DFT results

A C atom (bonded to H, 2 C and Hf; one of 8 alike) of intact adsorbed Hf(MeCp)2Me(OMe) on hydroxylated monoclinic ZrO2(-111), with 4.5 bridging OH per nm² (coverage 0.75 per nm²) was studied in r2SCAN on r2SCAN+rVV10 geometries, where its Bader charge on C in the ground state equals -0.21 e, its Bader charge on core-ionised C, counting the hole's positive charge equals -1.28 e, its change in adsorbate Bader electron population from the ground state to the core-hole state (overestimates electron transfer) equals 0.12 and its spread of the C 1s initial-state shifts across like atoms (highest minus lowest) equals 0.43 eV.
Within HSE06, the Ca_La-Mg_Al complex in rhombohedral LaAlO3 in R-3c, No. 167 (in its lowest form at each charge) (remark: rough, as the host's stress is far from linear; the pair may not be bound; not checked against measurements) is found to have a (0/-2) charge transition level above the VBM at -1.5% hydrostatic volume change of 0.672 eV, a (0/-2) charge transition level above the VBM at +1.5% hydrostatic volume change of 0.708 eV and a thermodynamic transition level (0/-2) relative to the valence band maximum, uniaxial stress along [100] giving -1% strain, energetically preferred orientation of 0.632 eV.
An O atom (bonded to 4 In; 3.41 Å from the defect) at an O vacancy (charge 0; the missing O was bonded to 2 In and 1 Ga; nearest metals In at 1.6 Å, Ga at 1.7 Å, In at 2.2 Å, In at 3.1 Å and Zn at 3.5 Å) in amorphous indium gallium zinc oxide with an atomic ratio of In:Ga:Zn = 3:1:1 was studied in HSE06 on r2SCAN geometries (remark: such values missed their lab check; a learned potential made the glass; the sign means little, as η is near 1), where its C_Q(¹⁷O) equals 1.73 MHz.
Within ωB97M-V/C-PCM//B3LYP-D4, Si–Si oxidation by HO2⁻(aq) in silicon modeled as the SiH(SiH3)2-SiH3 cluster (no further explicit waters, etchant at 1 mol/L, multistep oxidation) (remark: this method missed its lab check; no saddle was found, so a constrained structure stands in for it; in ωB97M-V/SMD it lies below a neighboring minimum, so is no barrier from that side; with so few waters the separated reactants lie too high, so the etchant seems too reactive) is found to have a ΔG‡(TS1) vs. separated reactants (Si–O formation, 25 °C) of -2.2 kJ/mol.
Within r2SCAN+rVV10, the reaction O-H* + MoO2Cl2 → O-MoO2Cl* + HCl (first ligand exchange) on hydroxylated wurtzite ZnO(10-10), with 3.0 terminal OH, 3.0 bridging OH and 3.0 H2O per nm² (1.34 nm² cell) is found to have a theoretical E_gap (thin slab, incl. surface states, before reaction) of 1.77 eV.
Within DD-r2SCAN, an O_N center in sinoite (Si2N2O) (net spin 1 μB at charge 0 and 0 μB at charge -1, in a metastable form at charge -1) (remark: one charge is never the lowest (negative U)) is found to have an acceptor ionization energy (-/0) of 5.52 eV and a transition level ε(-/0) measured down from the CBM of 2.52 eV.
Within PBEsol on HSE06 geometries, Cr on Al's site in wurtzite AlN in P63mc (charge +2, spin 1/2, about Cs symmetry, nucleus: Al with 4 N at 1.87 to 1.97 Å, 3.16 Å from the atom with the most spin, mean of 2 alike) is found to have a quadrupole coupling constant C_Q(²⁷Al) of 7.60 MHz and a Voronoi atomic spin population ρ of 0.007 electrons.
Within r2SCAN-D4/SMD//B3LYP-D4, the aqueous oxidation of the Si-H bond of Si(OH)-H on an edge of a ten-atom cage cut from silicon and capped with H, as on a (100) face (a cluster model of silicon) by ClO⁻ (3 further explicit waters, etchant at 1 mol/L, multistep oxidation) (remark: this method missed its lab check) is found to have a free energy of the pre-reaction complex with respect to the isolated reactants at 25 °C of 10.3 kJ/mol, a ΔG‡(TS1) vs. separated reactants (Si–O formation, 25 °C) of 30.9 kJ/mol, a free energy of the adduct intermediate relative to the isolated reactants at 25 °C of 26.4 kJ/mol, a Gibbs energy of TS II relative to the separated reactants, H–O bond formation, Si–H bond cleavage and O–Cl bond cleavage, 25 °C of 20.2 kJ/mol and a ΔG(separated reactants → product complex) at 25 °C of -404.0 kJ/mol.
Within ωB97X-D3(BJ), the TS of the ligand exchange GaF3(g) + GeH4(g) → GaHF2(g) + GeH3F(g) (singlet path) is found to have an imaginary-mode wavenumber (magnitude) of 306 cm⁻¹, a length of the additional Ga-Ge bond between the two reactants of 2.90 Å, a Mayer bond order (MBO) of the additional Ga–Ge bond linking the reactants of 0.18 and a total Hirshfeld charge of the reactant 1 fragment of -0.22 e.
Si-doped InAlP2 (P-4m2, 6.25% of Al sites substituted, 6.8×10²⁰ cm⁻³) (ordered alloy, periodic array of neutral dopants, at the undoped r2SCAN lattice, no spin-orbit coupling) was studied in HSE06 on r2SCAN geometries (remark: not checked against measurements), where its number of conduction-band electrons per donor equals 1 and its theoretical band gap E_g of the undoped host equals 2.267 eV.
the sublimation Fe2(StBu)2(NO)4(s) → Fe2(StBu)2(NO)4(g) (molecular crystal, space group C2/m, 1 formula unit per primitive cell) was studied in PBE0-D4//rev-vdW-DF2 (remark: the same calculation in rev-vdW-DF2 missed its lab check on differences between like compounds), where its E_sub (no ZPE or thermal corrections) equals 109.8 kJ/mol, its molar enthalpy of sublimation at T = 298 K equals 104.2 kJ/mol and its D4 dispersion contribution to the static sublimation energy equals 125.4 kJ/mol.
Within r2SCAN, V_Ga close to the coherent Al0.5Ga0.5N/GaN(0001) heterointerface, Al0.5Ga0.5N strained to GaN (1.6 Å into the Al0.5Ga0.5N from interface 1, the Ga face, (0001), of GaN against Al0.5Ga0.5N, at a site bonded to 4 N, Fermi level at the VBM of GaN, against α-Ga) (remark: one site in one model; not checked against measurements) is found to have a defect formation energy in charge state 0 of 7.36 eV, a defect formation energy in charge state -1 of 8.25 eV, a defect formation energy in charge state -2 of 9.54 eV and a defect formation energy in charge state -3 of 11.21 eV.
Within r2SCAN+rVV10, WS2 in P63/mmc (2H polytype, in tension along [10-10], other stresses relaxed) is found to have a true tensile stress at 30% strain of 28.2 GPa.
A Si atom (in H2ISi; bonded to 2 H and I, and to As of the surface) of reacted SiH2I2 (split into H2ISi (on As) and I (on In)) on bare, unpassivated (110) In0.5Ga0.5As (coverage 0.69 per nm²) was studied in r2SCAN ΔSCF on r2SCAN+rVV10 geometries (remark: its lab check passed, but had no case like this; the alloy is an ordered stand-in; other products may be lower), where its Si 2p3/2 core ionization energy (relative to the vacuum level of the surface with no adsorbate, calibrated using one experimental peak) equals 105.99 eV.
F on O's site next to Fe on Ga's site in β-Ga2O3 in C2/m (charge 0, spin 2, on the O site with 3 Ga at a mean 1.91 Å and the Ga site with 6 O at a mean 2.00 Å, about C1 symmetry, nucleus: O with 2 Ga at 1.81 to 1.82 Å and 1 Fe at 1.98 Å, 1.98 Å from the atom with the most spin) was studied in HSE06, where its smallest-magnitude principal value of the ¹⁷O hyperfine tensor equals -10.4 MHz, its ¹⁷O HFC principal value A_ii (second largest in magnitude) equals -12.0 MHz, its principal component of A(¹⁷O) with the largest absolute value equals -14.4 MHz and its core-polarization contribution to the ¹⁷O isotropic hyperfine coupling constant equals 1.32 MHz.
Within rev-vdW-DF2, an ordered monolayer of the carboxylic acid C7H5F9O2 (R-COOH → RCOO* + ½ H2, R = 1H,1H,2H,2H-perfluorohexyl) on pristine (110) face of RuAl (3.19 molecules per nm², 2 per cell) (remark: this kind of calculation missed its lab check; r2SCAN+rVV10's magnetism here may be an artefact; such tilts were far too large) is found to have a mean tilt angle θ of the tails relative to the surface normal of 41 deg.